Computed values

HSE06 hybrid DFT predicts that ordered MnAl1.5Ga1.5 [Cmm2, No. 35] (remark: doubtful: it includes the strain energy of another functional's geometry) has an energy relative to the C222 ordering of 8.064 meV per atom.
HSE06 hybrid DFT predicts that AlAs6Ga3In2 [P1, No. 1] (remark: doubtful: it includes the strain energy of another functional's geometry) has an energy relative to the C222 ordering of -0.913 meV per atom.